{"compound": "Na₂PtSe₂(100) slab", "space_group": "Cmc2₁", "system": "5.6 Å film", "method": "r²SCAN", "work function Φ [eV]": 4.26}
{"compound": "Co6AgCu7", "space_group": "Amm2", "method": "DFT-LDA", "remark": "doubtful: it includes the strain energy of another functional's geometry", "enthalpy of formation [eV per atom]": 0.16}
{"compound": "BaCaCu₂Si₂(112̄0) slab", "space_group": "P3̄m1", "system": "6.1 Å film", "method": "HSE", "work function Φ [eV]": 2.96}
{"compound": "CsUAgSe₃", "space_group": "Cmcm", "system": "neutral vacant uranium site, 36-atom cell", "method": "HSE", "density of electronic states g(E) within roughly 0.4 eV on either side of the Fermi level [states/eV per atom]": 0.099, "spin polarisation near the Fermi level [%]": 32.32, "net spin magnetic moment per cell [μ_B]": 6, "largest single-site spin moment (m_max) [μ_B]": 1.727}
{"compound": "TaCo7", "space_group": "Fm-3m", "system": "neutral Co vacancy (next to 12 Co), 32-atom cell", "method": "PBEsol+DMFT", "largest screened d-shell local moment in the paramagnetic phase [μ_B]": 0.801, "maximum instantaneous local moment of a d shell [μ_B]": 1.662}
{"compound": "Y₅CuGa₄(110) slab", "space_group": "P4/mmm", "system": "7.4 Å film", "method": "r²SCAN", "work function Φ [eV]": 3.58}
{"compound": "MoRu₂Co(112̄0) slab", "space_group": "P6̄m2", "system": "6.7 Å film", "method": "WC", "magnetic moment [Bohr magnetons per atom]": 0.52}
{"compound": "Sr₃Al₂MoO₉", "space_group": "P3̄m1", "system": "oxygen-site nitrogen (next to 1 Al and 1 Mo), 11.1% N", "method": "DFT-LDA", "remark": "doubtful", "net spin magnetic moment per cell [μ_B]": 0.282, "largest single-site spin moment (m_max) [μ_B]": 0.059}
{"compound": "ZrAuGa", "space_group": "P6₃mc", "method": "r²SCAN", "enthalpy of formation [eV per atom]": -0.69}
{"compound": "YPt₂Zn", "space_group": "P4/mmm", "system": "neutral platinum-on-zinc antisite defect, 32-atom cell, from the pure elements", "method": "r²SCAN", "remark": "doubtful: it includes the strain energy of another functional's geometry", "ΔEf [eV]": 0.21}
{"compound": "Y₃Se₂", "space_group": "R3̄m", "system": "neutral vacant yttrium site (6-fold site), 35-atom cell", "method": "r²SCAN", "average nearest-neighbor outward relaxation at the defect site [Å]": -0.029, "largest host-atom relaxation distance [Å]": 0.052}
{"compound": "CaCu₂Ge(101̄0) slab", "space_group": "P6₃/mmc", "system": "3.6 Å film", "method": "r²SCAN", "avg. NN distance rNN [Å]": 2.509, "z_max − z_min of the slab's atomic positions [Å]": 2.265, "shortest nearest-neighbor distance [Å]": 2.411}
{"compound": "Mn3Fe", "space_group": "P63/mmc", "system": "(10-11) surface, 11.5 Å film", "method": "optB86b-vdW", "density of electronic states g(E) within roughly 0.2 eV on either side of the Fermi level [states/eV per atom]": 1.389}
{"compound": "Nb₇Fe₆ μ phase", "method": "N12", "magnetic moment [Bohr magnetons per atom]": 0.58}
{"compound": "SrZnO2", "space_group": "P3121", "system": "(10-10) surface, 16.3 Å film", "method": "r²SCAN", "EA [eV]": 1.93}
{"compound": "NaBaSr3Ta3O12", "space_group": "R-3m", "method": "GGA-PBEsol", "remark": "doubtful", "hole effective mass (harmonic mean over directions) [m0]": 1.103}
{"compound": "Pb4CdSe2STe2", "space_group": "Cm", "method": "HSE", "volume [Å³/atom]": 29.4}
{"compound": "Ag₂SnTiS₄(010) slab", "space_group": "Pmn2₁", "system": "13.1 Å film", "method": "HSE", "EA [eV]": 4.08}
{"compound": "MnAl", "space_group": "Pm-3m", "system": "Bi substituting for Mn, 1 in 16", "method": "r²SCAN", "substitution energy E_sub [eV]": 3.88}
{"compound": "ScPdGa", "system": "(001)-oriented slab, about 8 Å thick, with In for the outermost Ga", "method": "GGA-PBEsol", "avg. NN distance rNN [Å]": 2.598, "vertical height h between the lowest and highest atoms [Å]": 6.945, "substituent–host nearest-neighbor distance in the film [Å]": 2.723}
{"compound": "Hf₂ZrPt₃Al₃", "space_group": "Amm2", "method": "r²SCAN", "volume [Å³/atom]": 17.4}
{"compound": "La₂RuAgC", "space_group": "P4/mmm", "method": "r²SCAN", "density of electronic states g(E) within roughly 0.4 eV on either side of the Fermi level [states/eV per atom]": 0.493}
{"compound": "CsHgBrI₂(100) slab", "space_group": "P2₁/m", "system": "7.8 Å film", "method": "r2SCAN+SOC", "remark": "doubtful: it includes the strain energy of another functional's geometry", "surface formation energy [J/m^2]": 0.06}
{"compound": "CaAuZnGa₂", "space_group": "Imm2", "method": "r2SCAN+SOC", "density of electronic states g(E) within roughly 0.4 eV on either side of the Fermi level [states/eV per atom]": 0.356}
{"compound": "TaSn₂Se₆", "system": "neutral selenium-on-tin antisite defect in a sheet, 27-atom cell", "method": "HSE", "work function Φ [eV]": 5.18}
{"compound": "RhAg₃Zn₄", "space_group": "P4/mmm", "method": "r2SCAN+D3(BJ)-ATM", "density of electronic states g(E) within roughly 0.2 eV on either side of the Fermi level [states/eV per atom]": 0.245}
{"compound": "lithium triniobate (LiNb₃O₈)", "space_group": "P1", "system": "neutral vacant niobium site (site 3 of 3), 36-atom cell", "method": "r²SCAN", "average nearest-neighbor outward relaxation at the defect site [Å]": 0.299, "largest host-atom relaxation distance [Å]": 2.226}
{"compound": "Hf₂CrIr", "space_group": "P4/mmm", "method": "HSE", "polycrystalline shear wave velocity [km s⁻¹]": 2.461, "ΘD (elastic) [K]": 315.9}
{"compound": "Sc₂Ti₂Sn₂O(100) slab", "space_group": "I4/mmm", "system": "8.2 Å film", "method": "HSE", "density of electronic states g(E) within roughly 0.2 eV on either side of the Fermi level [states/eV per atom]": 0.741}
{"compound": "Na₅CuO₂Te", "space_group": "P4/mmm", "system": "neutral vacant sodium site (14-fold site), 36-atom cell", "method": "GGA-PBEsol", "remark": "doubtful", "net spin magnetic moment per cell [μ_B]": 0.403, "largest single-site spin moment (m_max) [μ_B]": 0.081}
{"compound": "TiIr₂(010) slab", "space_group": "Cmmm", "system": "17.7 Å film", "method": "GGA-PBEsol", "surface formation energy [J/m^2]": 3.23}
{"compound": "Rb₂Zn₃O₄", "space_group": "C2/c", "system": "neutral vacant zinc site (site 2 of 2), 36-atom cell", "method": "DD-PBE0", "calculated largest energy gap near the Fermi level [eV]": 2.190, "calculated HOMO-LUMO energy gap ΔEHL [eV]": 1.285, "net spin magnetic moment per cell [μ_B]": 2, "largest single-site spin moment (m_max) [μ_B]": 0.636}